Simulation summary

- AlN(0001), with NH2 on three in four of the top Al atoms and NH3 on the rest, carrying the product of Ru(tmm)(CO)3 → Ru(tmm)(CO)2* + CO, H2 adsorbed, slab cell with a surface area of 1.00 nm²: ωB97M-V//r2SCAN+rVV10 (remark: not checked against measurements; the polar slab has an unscreened field; the precursor's own reaction is doubtful) E_ads of the molecule (negative = bound) -0.09 eV